With r2SCAN+rVV10, we obtain for Al4CO4(010) (Cmc2_1) deposited on InP(100) (F-43m) a shortest distance across the interface of 1.84 Å and an interface dipole barrier of 0.108 eV.
With r2SCAN+rVV10 with HSE06 band edges, we obtain for a CaHCl(001) (P4/nmm)/GaAs(110) (F-43m) heterostructure a valence band step from GaAs to CaHCl of -2.19 eV and a conduction band step from GaAs to CaHCl of 1.42 eV.
Calculations on Pt(100) (Fm-3m) deposited on BaTiO3(100) (Amm2) with r2SCAN+rVV10 yield a shortest distance across the interface of 2.10 Å and an interface dipole barrier of 1.24 eV.
With r2SCAN+rVV10, we obtain for Ta(100) (Im-3m) deposited on Zr3GeO8(001) (I-42m) (remark: this method failed a lab check: work of separation) a work of separation per unit area of 2.81 J/m2.